At the GFN1-xTB (tight binding) level, ordered PbS₀.₂₅Se₀.₂₅Te₀.₅ [R3m, rhombohedral] (+3% biaxial strain in the (0001) plane) shows a strain-induced change in total energy of 11.53 meV/atom and an average of the two in-plane principal stresses (tension taken as positive) of 2.318 GPa.
At the SevenNet-l3i5+D3(BJ) (machine-learned potential) level, ordered Ge₀.₂₅Si₀.₇₅O₂ [Cmmm, orthorhombic] (+1.12% shear strain between [010] and [001]) shows a strain-induced change in total energy of 0.557 meV/atom and a shear stress of 1.930 GPa.
At the PBE level, Co₃Sn₂ [R3̄m, rhombohedral] (+4.5% biaxial strain in the (0001) plane, other dimensions held) (remark: doubtful) shows a strain-induced change in total energy of 44.94 meV/atom and an average of the two in-plane principal stresses (tension taken as positive) of 8.943 GPa.
According to r2SCAN, AgCu₂Sn [Pm, monoclinic] (+2.4% uniaxial strain along [001]) (remark: doubtful) has a strain-induced change in total energy of 1.259 meV/atom.
At the PET-MAD-S 1.6 (machine-learned potential) level, OsRuAs₄ [P2/m, monoclinic] (-1.5% uniaxial strain along [001]) shows a strain-induced change in total energy of 4.089 meV/atom and a uniaxial stress (+ tensile, − compressive) of -5.190 GPa.
According to PET-OMAD-S (machine-learned potential), ordered Mg₀.₄Cd₀.₂Zn₀.₄O [R3m, rhombohedral] (+2.25% biaxial strain in the (10-10) plane, other dimensions held) has a strain-induced change in total energy of 10.81 meV/atom and an average of the two in-plane principal stresses (tension taken as positive) of 5.853 GPa.
At the SevenNet-l3i5 (machine-learned potential) level, Mn₂Fe₂Co [Cm, monoclinic] (+3.6% biaxial strain in the (001) plane, other dimensions held) shows a strain-induced change in total energy of 46.27 meV/atom and an average of the two in-plane principal stresses (tension taken as positive) of 17.06 GPa.
At the MACE-MPA-0 (machine-learned potential) level, NiCrO₄ (nickel(II) chromate) [Cmcm, orthorhombic] (+0.8% biaxial strain in the (001) plane) shows a strain-induced change in total energy of 0.771 meV/atom and an average of the two in-plane principal stresses (tension taken as positive) of 1.264 GPa.